| Formula | Case | Functional | Remark | Result |
|---|---|---|---|---|
| R-stacked bilayer WS2 sliding from the AbA BcB to the AbA CaC configuration | ε_biaxial = +1%, registry given bottom first, anions in caps | rev-vdW-DF2 | not checked against measurements | lattice const. (fixed to the 1L value at this strain) 3.202 Å; shift in the vacuum electrostatic potential step, Δ(V_above − V_below) 128.9 mV; switchable vertical polarization in 2D (half the absolute difference in areal dipole density between the two states) 0.571 pC/m; monolayer C11^2D 139.6 N/m; monolayer C12^2D 29.3 N/m |
| 5-layer stack of WSe2 in AbA BcB CaC AcA CaC stacking | stacking written from the bottom layer up, anion sites capitalized | optB86b-vdW | not checked against measurements | a (fixed at the monolayer value) 3.297 Å; binding energy per pair of adjacent layers 25.13 meV/Å²; dipole potential step (upper vacuum relative to lower vacuum) -101.6 mV; out-of-plane polarization P_2D (positive upward) -0.900 pC/m |
| parallel-stacked bilayer BN sliding from the Ab Bc to the Ab Ca configuration | out-of-plane pressure of 1 GPa, stacking labeled bottom to top, anions in uppercase | DFT-LDA | not checked against measurements | a (fixed at the monolayer value) 2.489 Å; shift in the vacuum electrostatic potential step, Δ(V_above − V_below) -376.7 mV; switchable vertical polarization in 2D (half the absolute difference in areal dipole density between the two states) 1.667 pC/m; interlayer slip barrier 6.18 meV per unit cell; interlayer slip barrier per unit interface area 1.152 meV/Å²; maximum shear stress along the interlayer sliding path 399 MPa |
| 4 ML MoS2 film with an AbA-CaC-AbA-BcB stacking pattern | stacking written from the bottom layer up, anion sites capitalized | rev-vdW-DF2 | not checked against measurements | a (fixed at the monolayer value) 3.163 Å; binding energy per pair of adjacent layers 22.65 meV/Å²; dipole potential step (upper vacuum relative to lower vacuum) -63.1 mV; out-of-plane polarization P_2D (positive upward) -0.559 pC/m |